First-principles data

Within r²SCAN, Mg on Zr's site next to N on O's site in monoclinic ZrO2 [P21/c] (in its lowest form at each charge) (remark: not checked against measurements) is found to have a transition level ε(2+/+) measured from the VBM of 1.38 eV, a pressure coefficient of the (+2/+1) transition level relative to the valence band maximum of -8 meV/GPa and a ∂(E_CBM − ε(+2/+1))/∂P of 9 meV/GPa.
The reaction NH2* → NH* + H* (decomposition of an adsorbed fragment; the group's H moves to a surface C atom that is bonded to its site) at two bonded surface atoms (C-NH2 and bare C) on otherwise H-terminated C(110) diamond surface (1.07 nm² cell) was studied in HSE06-D3(BJ)//r2SCAN+rVV10 with a CCSD(T) cluster correction (remark: r2SCAN+rVV10 missed its lab check on barriers), where its activation energy Ea equals 1.81 eV and its energy barrier in the reverse direction equals 1.86 eV.
gaseous SnC2H6S in the saturated vapor over solid Sn3(Me)6S3 (molecular crystal, space group P43212, 4 formula units per primitive cell) was studied in r2SCAN+rVV10//rev-vdW-DF2 (remark: the same calculation in rev-vdW-DF2 missed its lab check on differences between like compounds; melting and decomposition are ignored), where its mole fraction at T(P_vap = 1 Torr) equals 6.8e-16.
Within r2SCAN+rVV10, aniline adsorbed on GaN(10-10), with one F on each top Ga and one H on each top N (coverage 1.01 per nm², intact) (remark: not checked against measurements) is found to have an adsorption energy E_ads (negative = exothermic) of -0.96 eV.
Within r²SCAN, polar orthorhombic (Pca21) HfO2 with Y on 6.25% of the cation sites and compensating vacancies on 1.56% of the O sites (clamped to the polar phase's (001) plane at -1% biaxial strain, in its own lowest orientation, one quasi-random Hf30Y2O63 cell) (remark: not checked against measurements) is found to have a film energy relative to the polar orthorhombic phase (Pca2_1) film of 0.0 meV per formula unit.
a freestanding ZrO2 membrane with (101) faces and 6 cation layers, derived from the tetragonal P42/nmc polymorph (indexed on a 3.6 × 3.6 × 5.2 Å cell, bare, doped with 2 Ga for Zr and 1 O vacancy per 45 Å² cell, dopants in the outermost cation layer) was studied in one-shot HSE06 on r2SCAN+rVV10 orbitals and geometries (remark: not checked against measurements), where its dopant solution energy per Ga atom, β-Ga2O3 consumed and monoclinic ZrO2 released equals 0.253 eV per Ga.
The band of the skeletal bend at N bonded to two C, Ru and Ti (2 modes per cell) at the reacting site after the step Ti(NMe2)4 → Ti(NMe2)3* + NMe2* on adsorbate-free Ru(0001) (1.0 nm² cell) was studied in GGA-PBEsol (remark: not checked against measurements; the product may have lower forms), where its out-of-plane IR intensity per cell equals 0.3 km/mol.
In on Hf's site next to N on O's site in monoclinic HfO2 [P21/c] (charge +3, spin 1/2, on the O site with 3 Hf at a mean 2.08 Å, about C1 symmetry) was studied in r2SCAN on HSE06 geometries, where its net unpaired spin on all hafnium atoms combined equals 0.02 electrons, its net unpaired spin on all indium atoms combined equals 0.00 electrons, its net unpaired spin on all nitrogen atoms combined equals 0.64 electrons and its net unpaired spin on all oxygen atoms combined equals 0.34 electrons.
Within HSE06 on r2SCAN geometries, an O atom (bonded to 2 Ga and 1 Zn; to 2 Ga and 2 Zn without the defect; 2.56 Å from the defect) at interstitial H (charge -1; as a hydroxyl; nearest metals Ga at 2.5 Å, Zn at 2.5 Å, Zn at 2.5 Å, Zn at 2.6 Å and Ga at 2.7 Å) in amorphous Ga-Zn oxide (Ga:Zn = 2:1) (remark: such values missed their lab check; a learned potential made the glass; metals trap two of the electrons; includes a lasting rearrangement of the glass) is found to have a C_Q (e²qQ/h) of ¹⁷O of 4.31 MHz.
Within r²SCAN, cleavage through a sheet of interstitial H in the (111) plane of Rh [Fm-3m] (31.98 H per nm² or 2 per primitive cell of the plane, neutral cell, cut between atomic planes 2.19 Å apart, with H on the relaxed surface after cleaving) is found to have a Bader charge on H of -0.14 e, a shortest hydrogen-rhodium distance of 1.828 Å and a H height above the topmost host atom of 0.97 Å.
Within LC-ωPBE-D3(BJ)/SMD//B3LYP-D4, SiH3-H Si-H oxidation by H2O2 with HF, aqueous (3 further explicit waters, etchant at 1 mol/L, its parts already together, an alternative to the lowest path found, multistep oxidation) (remark: this method missed its lab check) is found to have a maximum Gibbs energy rise from the reactants or any minimum to a later transition state at 25 °C of 156.8 kJ mol⁻¹.
An O atom (bonded to 2 In and 2 Zn; 3.14 Å from the defect) at an O vacancy with one H 2.2 Å away (charge -1; as H on metal; the missing O was bonded to 2 In and 1 Zn; the metals nearest to the vacant site are Zn at 1.7 Å, In at 1.7 Å, In at 1.9 Å, Zn at 3.1 Å and Zn at 3.5 Å) in amorphous InZnO_x (In/Zn = 1/1) was studied in r²SCAN (remark: such values missed their lab check; a learned potential made the glass; it may ionize in a larger cell; metals trap two of the electrons, and in HSE06 such forms are almost never as stable as charge +1), where its C_Q (e²qQ/h) of ¹⁷O equals -3.04 MHz and its electric-field-gradient (EFG) asymmetry η equals 0.69.
Within optB88-vdW//rev-vdW-DF2, the reaction ScBr3(g) + 5/2 SiH3Cl(g) → ScSi(s) + 3/2 SiBr2(g) + 5/2 H2(g) + 5/2 HCl(g) (remark: this method missed its lab check, putting depositions too far uphill) is found to have a reaction energy (electronic) of 4.31 eV, a free energy of reaction, ΔGr, at 200 °C and a partial pressure of 1 bar for each gas of 2.56 eV, a free energy of reaction, ΔGr, at 300 °C and a partial pressure of 1 bar for each gas of 2.23 eV and a free energy of reaction, ΔGr, at 400 °C and a partial pressure of 1 bar for each gas of 1.89 eV.
Within r2SCAN on HSE06 geometries, a Hf atom occupying an Y lattice site in cubic Y2O3 [#206] (charge 0, spin 1/2, on the Y site with 6 O at a mean 2.28 Å, about C1 symmetry, nucleus: Y with 6 O at 2.24 to 2.38 Å, 3.82 Å from the atom with the most spin) (remark: hardly checked against measurements for such a metal; the orbital term is left out, and may be large; the isotropic part lacks core polarization) is found to have an isotropic hyperfine constant a of yttrium-89 of -28.3 MHz and an anisotropic ⁸⁹Y hyperfine parameter b (A∥ = a + 2b) of -3.48 MHz.
Within optB88-vdW//rev-vdW-DF2, the reaction CuCl* → Cu* + Cl* on Al-terminated θ-CuAl2(001) precovered with 5.5 Cu per nm² (1.46 nm² cell) (remark: the same calculation in rev-vdW-DF2 missed its lab check on clean surfaces' barriers; the surface itself rearranges; an adsorbed state may be short-lived; the layer has a lower arrangement that the search missed; the layer rearranges into a lower form than its reference; a lower path, on which other bonds change too, may exist) is found to have a reverse activation barrier from the separately adsorbed products of 0.82 eV.
Ni-site Sn in amorphous Ni60Nb40 (mean over sites) was studied in r²SCAN (remark: not checked against measurements; a learned potential made the glass; only 2 sites gave a value), where its ΔE_sub, reference: bulk Sn, bulk Ni equals 0.72 eV.
Within r²SCAN, an O atom (bonded to 2 In, 1 Ga and 1 Zn; 2.55 Å from the defect) at an O vacancy (charge 0; the missing O was bonded to 1 Ga and 3 Zn; nearest metals Ga at 1.6 Å, Zn at 1.7 Å, Zn at 1.9 Å, Zn at 2.4 Å and Zn at 3.4 Å) in a-In–Ga–Zn–O with cation ratio In:Ga:Zn = 2:1:3 (remark: not checked against measurements; a learned potential made the glass; with the core hole its sign may differ) is found to have an O 1s binding energy shift in the initial-state approximation, relative to the O mean in the pristine film of 0.03 eV and an initial-state O 1s core-level binding energy shift relative to the same atom in the defect-free structure of 0.08 eV.
Within HSE06 on r2SCAN geometries, an O atom (bonded to 4 In; 3.37 Å from the defect) at an O vacancy (charge +2; the missing O was bonded to 2 In and 1 Ga; nearest metals Ga at 2.0 Å, In at 2.3 Å, In at 2.6 Å, Ga at 2.9 Å and Ga at 3.7 Å) in amorphous InGaO_x (In/Ga = 2/1) (remark: such values missed their lab check; a learned potential made the glass) is found to have a C_Q (e²qQ/h) of ¹⁷O of -2.77 MHz.
scission of surface-bound CHCHCHCHCH into surface-bound CHCHCH and C2H2 on the Co/Si termination of CoSi2(110) was studied in rev-vdW-DF2 (remark: this method missed its lab check), where its ETS − EIS, with the adsorbed reactant as initial state equals 0.89 eV.
Within harmonic transition-state theory on RPBE//rev-vdW-DF2, the reaction Ir(EtCp)(cod)* → Ir(EtCp)* + cod* on Ir(211) precovered with 7.7 NH per nm² (1.82 nm² cell, cod: 1,5-cyclooctadiene) (remark: the path may rise further; only an estimate, as no saddle converged; may be too fast, as any rise to the separated fragments isn't counted) is found to have a log10 γ (reaction probability per gas-phase collision with the surface, no blocking by the layer, 300 °C) of -28.4.
Within rev-vdW-DF2, Sb_5 on bare wz-ZnO(10-10) (lowest form found, unreacted with the surface) (remark: the same calculation in r2SCAN+rVV10 missed its lab check) is found to have an Eb = [n E_adatom/slab − E_cluster/slab − (n − 1) E_slab]/n of 0.89 eV, a detachment energy of one atom to an isolated adatom of 0.60 eV, a binding energy per atom relative to free atoms (positive = bound) of 2.81 eV and a fragmentation energy, N → 3 + 2 atoms, both fragments adsorbed of 0.30 eV.
Within HSE06-D3(BJ)//r2SCAN+rVV10, the ligand transfer F* + HCOOH → HCOO* + HF, which hands HCOO to a top Al atom (originally bonded to 4 F and 2 O) on amorphous-state AlOF (1.39 nm² cell) (remark: not checked against measurements; one site of one small amorphous model; the starting site has a lower form) is found to have an energy of reaction from isolated reactants to desorbed products, with the surface in its most stable structure found of -0.54 eV.
the formation of [Hg(C3H4N2)2(H2O)2]²⁺ from [Hg(C3H4N2)(H2O)5]²⁺ and C3H4N2 with release of 3 H2O in aqueous solution (ligand, in any protonation state: imidazole) was studied in DLPNO-CCSD(T)/CBS//B3LYP-D4 plus ωB97M-V/SMD solvation with no outer waters (remark: the same calculation in ωB97M-V/SMD missed its lab check; the method's mean absolute error on like measurements is 9.5 log units), where its log10 K_assoc at T = 25 °C equals 14.9.
Within r2SCAN+rVV10, the reaction Si-C + HCl → Si-Cl + H-C of one molecule with one Si-C bond in amorphous SiOCN network in which 11% of the atoms are hydrogen (simulation cell Si40O40N18C10H14) (at one 1.88 Å bond picked as typical, with the attacked Si bonded to 2 O, 1 N and 1 C, and the leaving C to 4 Si at angles of 105°, 111° and 122° to the bond) (remark: the glass is a bond-switching model) is found to have a ΔZPE of the pre-reaction complex (vs. free molecule + bare glass) of 0.05 eV and a ZPE(products) − ZPE(free reactant molecule) − ZPE(empty glass) of 0.18 eV.